When N on O's site with added H near the interface of amorphous SiO2 on amorphous InGaZnO4 (model 2) (in the amorphous InGaZnO4, 6.4 Å away from interface 1) is calculated with r²SCAN (remark: one site in one model; shallow levels aren't counted; includes a wider rearrangement of the stack; its depth differs with its charge), the q(E_F = E_VBM), a-InGaZnO4 is 5 e and the charge state of lowest formation energy at the conduction band minimum of amorphous InGaZnO4 is 0.00 e.